| Formula | Symmetry | System | Theory | Calculated band gap [eV] | measured |
|---|---|---|---|---|---|
| Ag3Al | No. 65 | - | DFT (PBEsol) | 0.0 | - |
| BaSiF | No. 166 | - | HSE06 hybrid DFT | 0.4 | - |
| Y2LaInO | No. 123 | - | HSE06 hybrid DFT | 0.0 | - |
| In5PAs2Sb2 | C2/m | - | HISS | 0.0 | - |
| Sr4N2HI | No. 166 | on the lattice of Ba4N2HI | PBE0+SOC | 3.1 | - |
| InAl2P2As | No. 119 | - | HSE03 | 2.0 | - |
| WS3 | P21/c | - | HSE06 hybrid DFT | 1.5 | - |
| AgInSn2 | No. 123 | - | HISS | 0.0 | - |
| NaLiZrF6 | No. 149 | - | HSE06 hybrid DFT | 9.4 | - |
| RbKAu4P2 | No. 82 | - | evGW0@r2SCAN | 0.9 | - |
| SrMgZnN2 | No. 107 | - | HSE06 hybrid DFT | 0.9 | - |
| Pd2Sn3 | No. 164 | on the lattice of Pd2Ga3 | DFT (PBEsol) | 0.0 | - |
| TiMoPt2Al4 | No. 47 | - | r2SCAN meta-GGA | 0.0 | - |
| MgAg2SnSe4 | No. 111 | +3% uniaxial strain along [001], other dimensions held | HSE06 hybrid DFT | 1.0 | - |
| Zr5TiN6 | No. 164 | - | HISS | 0.0 | - |
| NbTi2Ru | P4/mmm | - | HSE06 hybrid DFT | 0.0 | - |
| SrS3 | Aea2 | on the lattice of BaS3 | HSE06 hybrid DFT | 2.3 | - |
| Hf2TiRh | No. 123 | - | rSCAN | 0.0 | - |
| TaW2Cr | No. 44 | - | DFT (PBEsol) | 0.0 | - |
| MgPbSi2Sb4 | I-4 | on the lattice of MgCdSi2Sb4 | TASK | 0.0 | - |
| zinc blende BeS | - | -1% uniaxial strain along [110] | HSE12s | 4.0 | unstrained BeS (F-43m): band gap 5.5 eV |
| PbGe5Si2 | No. 156 | - | HSE06 hybrid DFT | 0.0 | - |
| VMoS2Se2 | No. 187 | - | HSE06 hybrid DFT | 0.0 | - |
| scheelite-type SrMoO4 | I41/a | +1.5% biaxial strain in the (001) plane | sX-LDA | 5.0 | - |